Calculated properties

Formula & Case & Functional & Remark & Zn 2p core-level binding energy shift relative to the Zn average in the defect-free film [eV] \\
\hline
InGaZnO$_{4}$ in a low-density amorphous state at 4.75 g/cm³ & Zn atom (neighbours O at 1.88 and 1.98 Å; H at 1.69 Å; nearest metal In at 2.66 Å; 1.69 Å from the defect) at an O vacancy holding one H (charge -1; as H on metal; the missing O was bonded to 2 In and 1 Zn; nearest metals Zn at 1.8 Å, In at 2.3 Å, In at 2.3 Å, Ga at 3.2 Å and Ga at 3.7 Å) & HSE06 ΔSCF on r2SCAN geometries & not checked against measurements; a learned potential made the glass; metals trap two of the electrons, and in HSE06 such forms are almost never as stable as charge +1; without the cell's charged background, about 0.2 eV higher per unit of positive charge & 0.30 \\